P63mc 4H-SiC with 1.56% substitution of C by Bi (7.6×10²⁰ cm⁻³), neutral dopant in a periodic supercell, hexagonal site with 4 Si neighbors, undoped r2SCAN lattice parameters, 3m site symmetry, without SOC
functional: HSE06 on r²SCAN geometries
remark: not checked against measurements; another form is close in energy, and other methods may prefer it; the valence band edge is ill-defined
calculated mean energy of the second-lowest Bi p level in the gap (above the valence band edge): 0.46 eV
calculated bottom of the second-lowest Bi p level in the gap (above the valence band edge): 0.42 eV
calculated top of the second-lowest Bi p level in the gap (above the valence band edge): 0.53 eV
filling of the second-lowest Bi p level in the gap: 100 %
share on Bi of the second-lowest Bi p level in the gap: 27 %